Ni₃PtGe₄ (space group Pm) | r²SCAN | density of states within about 0.4 eV of the Fermi level 0.315 states/eV per atom
GaAgSc (space group P6̄m2) | PBEsol | density of states within about 0.4 eV of the Fermi level 0.614 states/eV per atom
Ga₃NiPt₄Y₂ (space group C222) | r²SCAN+SOC | density of states within about 0.4 eV of the Fermi level 0.516 states/eV per atom
GaAlTl₁₆ (space group C2/m) | r²SCAN | density of states within about 0.4 eV of the Fermi level 0.461 states/eV per atom | highest zone-centre vibration of the computed cell 108.2 cm⁻¹ | energy of mixing from Tl8Al and Tl8Ga in the I4/mmm structure -0.272 meV/atom
InRu₃Sc₂ (space group Cmmm), neutral antisite indium on the scandium sublattice, supercell of 24 atoms | v2-sregTM | density of states within about 0.4 eV of the Fermi level 0.959 states/eV per atom
AgCu5Sn2 (space group Pmm2) | r²SCAN | density of states within about 0.4 eV of the Fermi level 0.243 states/eV per atom
IrBa₂O₆ (space group Fm3̄m), neutral vacant barium site, supercell of 72 atoms | HSE06 | density of states within about 0.4 eV of the Fermi level 0.490 states/eV per atom
2H-NbS₂, calcium atom occupying a niobium lattice site, 1 out of 8 | rev-vdW-DF2 | density of states within about 0.4 eV of the Fermi level 0.600 states/eV per atom
GaPt₂SrGe (space group P4/nmm), neutral vacant strontium site, supercell of 30 atoms | HISS | density of states within about 0.4 eV of the Fermi level 0.450 states/eV per atom
Y2CoMnO6 (space group P21/c) | PBEsol | density of states within about 0.4 eV of the Fermi level 0.428 states/eV per atom | spin polarisation near the Fermi level -65.23 % | largest spin moment on one atom 2.592 μB
CoNi14Cu (space group Amm2), neutral Cu-on-Ni antisite (site 6 of 7), 48-atom cell | PBEsol | density of states within about 0.4 eV of the Fermi level 1.468 states/eV per atom | spin polarisation near the Fermi level -64.07 % | net spin moment of the cell 29.52 μB | largest spin moment on one atom 1.751 μB
Al₆VTa (space group P4/mmm) | r²SCAN | density of states within about 0.4 eV of the Fermi level 0.193 states/eV per atom
GeSi3C3Sn (space group Pm), neutral Sn-on-Ge antisite, 32-atom cell | r²SCAN | density of states within about 0.4 eV of the Fermi level 0.108 states/eV per atom
Hf4Zr2TiN7 (space group R3m), O substituting for N (site 4 of 7), 14.3% O | SCAN | density of states within about 0.4 eV of the Fermi level 0.332 states/eV per atom
Ag₃AsSe₄ (space group P4̄3m), silicon atom occupying an arsenic lattice site, 1 out of 4 | HISS | density of states within about 0.4 eV of the Fermi level 0.363 states/eV per atom
Rh₃La₂Ge (space group R3̄m), neutral antisite lanthanum on the rhodium sublattice, supercell of 24 atoms | r²SCAN+SOC | density of states within about 0.4 eV of the Fermi level 0.547 states/eV per atom
Co₃Ca₂O₈ (space group C2/m), nitrogen atom occupying an oxygen lattice site (site 1 of 3), 1 out of 16 | PBEsol | density of states within about 0.4 eV of the Fermi level 0.538 states/eV per atom | spin polarisation near the Fermi level -53.79 % | net spin moment of the cell 6.804 μB | largest spin moment on one atom 0.846 μB
Ga₄InCu₃Y₂ (space group C222) | PBEsol | density of states within about 0.4 eV of the Fermi level 0.365 states/eV per atom
Sn₂LaMg (space group I4̄2m), cadmium atom occupying a magnesium lattice site, 1 out of 8 | PBEsol | density of states within about 0.4 eV of the Fermi level 0.335 states/eV per atom
Pt₄La₂GeSi₃ (space group P4̄m2), neutral vacant silicon site (5-fold site), supercell of 30 atoms | PBEsol | density of states within about 0.4 eV of the Fermi level 0.534 states/eV per atom
Nb2FeB2 (space group P4/mbm), Ni substituting for Fe, 1 in 6 | HSE06 | density of states within about 0.4 eV of the Fermi level 0.240 states/eV per atom | spin polarisation near the Fermi level -5.85 % | net spin moment of the cell 11.84 μB | largest spin moment on one atom 2.941 μB
NiIrY₂ (space group Fm3̄m), neutral vacant nickel site, supercell of 32 atoms | r²SCAN | density of states within about 0.4 eV of the Fermi level 0.513 states/eV per atom
Al₇Ga₇O₁₃F (space group R3) | r²SCAN | density of states within about 0.4 eV of the Fermi level 0.096 states/eV per atom
AlTaB (space group C2/c) | HSE06 | density of states within about 0.4 eV of the Fermi level 0.272 states/eV per atom
Pt₅RhY₂ (space group Pbam), neutral hydrogen in an interstitial position, supercell of 32 atoms | r²SCAN | density of states within about 0.4 eV of the Fermi level 0.702 states/eV per atom
TaW3Mo4 (space group Pmmm), Re substituting for W (site 2 of 2), 1 in 12 | rev-vdW-DF2 | density of states within about 0.4 eV of the Fermi level 0.493 states/eV per atom
AlPtCoTi (space group I4̄m2), tantalum atom occupying a titanium lattice site, 1 out of 8 | HSE12s (remark: doubtful: the average over energy may be far from the value at the Fermi level itself, and can even change the other way) | density of states within about 0.4 eV of the Fermi level 0.191 states/eV per atom
Rb2LiVF6 (space group Fm-3m), Ti substituting for V, 1 in 4 | MS-PBEl (remark: doubtful: the average over energy may be far from the value at the Fermi level itself, and can even change the other way) | density of states within about 0.4 eV of the Fermi level 0.220 states/eV per atom
Nb2WMoSe8 (space group P1), neutral Nb vacancy (site 1 of 2), 24-atom cell | rVV10 | density of states within about 0.4 eV of the Fermi level 0.493 states/eV per atom
1T-PdTe₂, selenium atom occupying a tellurium lattice site, 1 out of 36 | PBEsol | density of states within about 0.4 eV of the Fermi level 0.473 states/eV per atom
SbN2Te2 (space group P-1) | MS1 | density of states within about 0.4 eV of the Fermi level 0.393 states/eV per atom
CoVZr (space group Imma) | PBEsol | density of states within about 0.4 eV of the Fermi level 1.117 states/eV per atom